{"compound": "tetragonal NbRh5In4", "space_group": "No. 123", "method": "DFT-PBEsol", "formation energy [eV per atom]": -0.42}
{"compound": "Ga2SiS", "space_group": "I-42d", "method": "vdW-DF2", "formation energy [eV per atom]": -0.35}